First-principles data

crystal & space group & case & method & result \\
\hline
Ta$_{5}$S$_{8}$ (tantalum sulfide) & C2/m & - & r²SCAN+rVV10 & magnetization M 0.00 Bohr magnetons per atom \\
intermetallic NaCu$_{5}$Cd$_{2}$Ga$_{4}$(0 0 1) surface & P4/mbm & slab: large & the study of adsorption in BEEF-vdW (on RPBE's structures) & BEEF-vdW ensemble spread of the H* binding energy 0.12 eV \\
Ga$_{7}$TcSi$_{8}$O$_{28}$ & P1 & - & r2SCAN & theoretical density 4.28 g/cc; E$_{coh}$ per atom 5.74 eV atom⁻¹ \\
Mg$_{6}$Y$_{6}$N$_{4}$Se$_{7}$Br$_{2}$F$_{2}$ & C2/m & - & r2SCAN & mean atomic volume 19.6 Å³ per atom \\